O2 on C-type (bixbyite) In2O3(111) after fluorination to 3.4 bridging F per square nanometre, intact molecule, surface coverage 0.56 nm^-2 by rev-vdW-DF2//r²SCAN+rVV10 (remark: not checked against measurements) -> electronic adsorption energy ΔE_ads, exothermic negative -0.16 eV
amorphous Ga-Zn oxide (Ga:Zn = 1:2), Ga atom (neighbours O at 1.87, 1.88 and 1.91 Å; H at 1.52 Å; nearest metal Ga at 3.01 Å; 1.52 Å from the defect) at interstitial H (charge -1; as H on metal; nearest metals Ga at 1.5 Å, Zn at 2.2 Å, Zn at 2.3 Å, Zn at 2.9 Å and Zn at 3.4 Å) by HSE06 on r²SCAN geometries (remark: such values missed their lab check; a learned potential made the glass; usually not the lowest form at this charge) -> ⁷¹Ga NMR quadrupolar coupling parameter C_Q -29.8 MHz, EFG tensor asymmetry 0.50
isolated neutral S–Sn atom pair, in the lowest electronic state located by scalar-relativistic r²SCAN -> splitting between the two lowest-energy electron configurations found (R = 0.4 Å) 0.92 eV, splitting between the two lowest-energy electron configurations found (R = 0.45 Å) 0.03 eV, splitting between the two lowest-energy electron configurations found (R = 0.5 Å) 0.04 eV, splitting between the two lowest-energy electron configurations found (R = 0.6 Å) 0.23 eV
pristine W(110), reaction Hf(NEtMe)4 → C12H31HfN4* + H* (by C-H scission; Hf(NEtMe)4 = tetrakis(ethylmethylamido)hafnium) at a full inhibitor layer of butanal (bound by butanal → C4H7O* + ½ H2; 4.0 per nm²), in-plane cell area 1.48 nm², pressure of the gas 10 Pa by transition-state theory on rev-vdW-DF2//r²SCAN+rVV10 (remark: not checked against measurements; an unconfirmed saddle; assumes that the H is carried off; with estimated vibrations) -> log10 of the net rate per site in s⁻¹ at 150 °C, ignoring competing reactions -23.8, log10 of the net rate per site in s⁻¹ at 250 °C, ignoring competing reactions -20.6, log10 of the net rate per site in s⁻¹ at 350 °C, ignoring competing reactions -18.5
SiH4 adsorbed on aminated monoclinic HfO2(001), with 3.8 bridging NH2 and 3.8 bridging OH per nm², coverage 0.95 per nm², intact by HSE06-D3//r²SCAN+rVV10 (remark: not checked against measurements; the surface is metastable, as it has a lower form) -> electronic adsorption energy ΔE_ads, exothermic negative -0.42 eV
splitting of surface-bound SiH2Cl2 into surface-bound SiHCl2 and H on the Co/Si-terminated (100) face of CoSi already carrying 20.5 adsorbed cobalt atoms per square nanometer, periodic surface cell of 1.17 square nanometres by optB88-vdW//rev-vdW-DF2 (remark: the same calculation in rev-vdW-DF2 missed its lab check on clean surfaces' barriers; the saddle is mainly another motion than the bond's breaking; further bonds break past the saddle) -> apparent activation barrier, referenced to the gas-phase reactant -0.65 eV
gas-phase dissociative ionization e⁻ + BiMe3 → BiMe2 + CH3⁺ + 2 e⁻ by ωB97M-V//ωB97X-D3(BJ) (remark: not checked against measurements) -> 0 K thermochemical limit for the reaction 11.91 eV
copper in Fm-3m, Va_{Cu} by GGA-PBEsol (remark: the same calculation in r2SCAN missed its lab check on diffusion in compounds, but not in pure metals) -> energy of formation 1.25 eV
OH-terminated α-cristobalite SiO2(101), 4.9 single SiOH/nm², reaction O-SiH(NMe2)2* → O-SiH(NMeCH2)* + HNMe2 (hydrogen transfer between ligands; following O-H* + SiH(NMe2)3 → O-SiH(NMe2)2* + HNMe2; the grafted Si is bonded to one O of the surface), 1.63 nm² simulation cell by HSE06-D3(BJ)//r²SCAN+rVV10 (remark: not checked against measurements; a lower path may exist) -> barrier height 2.60 eV
InGaZnO4 in P2/m, Sn on Ga's site next to interstitial F, Ga and Zn ordered in rows, charge 0, atom: F with 1 Sn at 2.03 Å, 2 Zn at 2.04 Å and 6 O at 2.38 to 2.45 Å, part of the defect by r²SCAN -> ground-state Bader charge of F -0.79 e
cobalt in P63/mmc, N in an interstitial site at an edge ⟨a⟩ dislocation on the basal plane, Burgers vector b = 1/3⟨11-20⟩, dislocation line ∥ ⟨1-100⟩, glide plane (0001), defect spacing along the line 8.7 Å by RPBE -> shortest bond length of N at the dislocation core 1.86 Å, Löwdin atomic charge of N at the dislocation core -0.94 e, local magnetic moment of N at the dislocation core (Hirshfeld partitioning) 0.01 μB, distance of the lowest-energy site from the dislocation core centre 3.7 Å, excess Voronoi cell volume at its preferred segregation site in the solute-free core 5.1 %
Au atom dissolved interstitially in amorphous TiSi, relaxed from the largest voids, site-averaged by PBEsol on r²SCAN geometries (remark: the same calculation in r2SCAN missed its lab check; a learned potential made the glass; single hops understate the barrier to diffusion) -> minimum migration energy for one hop 0.95 eV, solution energy at the saddle point of the lowest-barrier hop, relative to bulk Au 1.37 eV